Computed values

crystal & space group & method & result \\
\hline
Si$_{64}$Zn & P-43m & r2SCAN meta-GGA & Bader volume averaged over Zn sites 13.3 Å3; Bader volume averaged over Si sites 20.1 Å3 \\
Rb2Ce2ScS6 & C2/m & r2SCAN+rVV10 & Bader volume averaged over Rb sites 28.6 Å3; Bader volume averaged over Ce sites 19.2 Å3; Bader volume averaged over Sc sites 10.4 Å3; Bader volume averaged over S sites 33.6 Å3 \\
O$_{8}$V$_{3}$Zn & Cm & r2SCAN+U & Bader volume averaged over Zn sites 8.9 Å3; Bader volume averaged over V sites 6.7 Å3; Bader volume averaged over O sites 13.4 Å3 \\
C$_{3}$H$_{6}$KNO$_{5}$ & P2$_{1}$/c & r2SCAN+rVV10 & Bader volume averaged over K sites 19.5 Å3; Bader volume averaged over C sites 6.0 Å3; Bader volume averaged over O sites 16.9 Å3; Bader volume averaged over N sites 12.2 Å3; Bader volume averaged over H sites 3.4 Å3 \\
Y6Zn5Ge & Cmmm & r2SCAN meta-GGA & Bader volume averaged over Y sites 17.4 Å3; Bader volume averaged over Zn sites 26.8 Å3; Bader volume averaged over Ge sites 32.0 Å3 \\
AlIn$_{4}$Mg$_{3}$ & I4/mmm & r2SCAN meta-GGA & Bader volume averaged over Mg sites 8.0 Å3; Bader volume averaged over In sites 33.0 Å3; Bader volume averaged over Al sites 22.5 Å3 \\
Ni$_{2}$Si$_{2}$Zr & I4/mmm & r2SCAN meta-GGA & Bader volume averaged over Zr sites 13.7 Å3; Bader volume averaged over Ni sites 12.9 Å3; Bader volume averaged over Si sites 14.2 Å3 \\
ordered LaSn$_{0.5}$Si$_{0.5}$ & P2$_{1}$/m & r2SCAN meta-GGA & Bader volume averaged over La sites 26.2 Å3; Bader volume averaged over Sn sites 34.3 Å3; Bader volume averaged over Si sites 29.9 Å3 \\
In$_{3}$Sr$_{4}$ & R-3 & r2SCAN meta-GGA & Bader volume averaged over Sr sites 23.3 Å3; Bader volume averaged over In sites 51.1 Å3 \\
WMoB2 & Amm2 & r2SCAN meta-GGA & Bader volume averaged over W sites 13.0 Å3; Bader volume averaged over Mo sites 12.3 Å3; Bader volume averaged over B sites 8.0 Å3 \\
Rb2Sn4O7 & P-1 & r2SCAN meta-GGA & Bader volume averaged over Rb sites 24.4 Å3; Bader volume averaged over Sn sites 18.3 Å3; Bader volume averaged over O sites 15.3 Å3 \\
Ba$_{2}$InOSr & P4/mmm & r2SCAN+rVV10 & Bader volume averaged over Ba sites 29.8 Å3; Bader volume averaged over Sr sites 22.2 Å3; Bader volume averaged over In sites 57.0 Å3; Bader volume averaged over O sites 16.9 Å3 \\
BiScCr2O6 & R3 & r2SCAN+U & Bader volume averaged over Bi sites 16.3 Å3; Bader volume averaged over Sc sites 9.0 Å3; Bader volume averaged over Cr sites 7.7 Å3; Bader volume averaged over O sites 12.0 Å3 \\
NaO$_{8}$P$_{2}$Ru & R-3 & r2SCAN meta-GGA & Bader volume averaged over Na sites 11.3 Å3; Bader volume averaged over Ru sites 9.6 Å3; Bader volume averaged over P sites 2.9 Å3; Bader volume averaged over O sites 15.6 Å3 \\
CuPt$_{2}$Si$_{4}$ & Cc & r2SCAN meta-GGA & Bader volume averaged over Pt sites 22.8 Å3; Bader volume averaged over Cu sites 12.3 Å3; Bader volume averaged over Si sites 13.4 Å3 \\
SrMg2ZnIn4 & R-3m & r2SCAN meta-GGA & Bader volume averaged over Sr sites 21.9 Å3; Bader volume averaged over Mg sites 9.4 Å3; Bader volume averaged over Zn sites 18.9 Å3; Bader volume averaged over In sites 36.2 Å3 \\
Co$_{3}$CuO$_{16}$P$_{4}$ & Pm & r2SCAN+U & Bader volume averaged over Cu sites 9.3 Å3; Bader volume averaged over Co sites 8.3 Å3; Bader volume averaged over P sites 2.8 Å3; Bader volume averaged over O sites 14.2 Å3 \\
BaInNi & C2/m & r2SCAN meta-GGA & Bader volume averaged over Ba sites 30.0 Å3; Bader volume averaged over Ni sites 20.3 Å3; Bader volume averaged over In sites 33.8 Å3 \\
CuNi$_{2}$Pd & P4/mmm & r2SCAN meta-GGA & Bader volume averaged over Ni sites 11.0 Å3; Bader volume averaged over Pd sites 15.0 Å3; Bader volume averaged over Cu sites 10.7 Å3 \\
MnPd$_{6}$Sb$_{2}$ & C2/m & r2SCAN meta-GGA & Bader volume averaged over Mn sites 11.2 Å3; Bader volume averaged over Pd sites 16.6 Å3; Bader volume averaged over Sb sites 17.9 Å3 \\
Fe$_{2}$LaNi$_{3}$ & P6/mmm & r2SCAN meta-GGA & Bader volume averaged over La sites 20.1 Å3; Bader volume averaged over Fe sites 12.7 Å3; Bader volume averaged over Ni sites 14.6 Å3 \\
Y2Se3 & Fddd & r2SCAN+rVV10 & Bader volume averaged over Y sites 15.1 Å3; Bader volume averaged over Se sites 37.4 Å3 \\
C$_{24}$H$_{10}$Cl$_{4}$N$_{2}$ & C2/c & r2SCAN+rVV10 & Bader volume averaged over C sites 9.8 Å3; Bader volume averaged over H sites 6.7 Å3; Bader volume averaged over N sites 22.4 Å3; Bader volume averaged over Cl sites 27.9 Å3 \\
K$_{2}$PaRbS$_{4}$ & P2/m & r2SCAN+rVV10 & Bader volume averaged over Rb sites 26.5 Å3; Bader volume averaged over K sites 22.7 Å3; Bader volume averaged over Pa sites 19.5 Å3; Bader volume averaged over S sites 35.8 Å3 \\